Simulation summary

[r2SCAN] monoclinic ordered Ba2Si0.5Ge0.5S2Se2 (Pm, no. 6), uniaxially strained by +1.5% along [010], zero transverse strain: E_strain = 1.206 meV atom⁻¹, longitudinal stress in uniaxial tension (+) or compression (−) = 0.852 GPa
[rMS-RPBEl] hexagonal C2SiTi (P6_3mc, no. 186), -4.5% isotropic strain within the (10-10) plane: E_strain = 52.05 meV atom⁻¹, mean in-plane stress σ_∥ (positive = tensile) = -15.87 GPa
[rVV10] orthorhombic AgCNO (Cmcm, no. 63), +1.6% biaxial strain in (010), no Poisson relaxation: E_strain = 1.118 meV atom⁻¹, mean in-plane stress σ_∥ (positive = tensile) = 0.693 GPa
[r2SCAN] rhombohedral AgInSe2 (R-3m, no. 166), +1.5% [1-100] uniaxial strain: E_strain = -1.036 meV atom⁻¹, longitudinal stress in uniaxial tension (+) or compression (−) = 0.392 GPa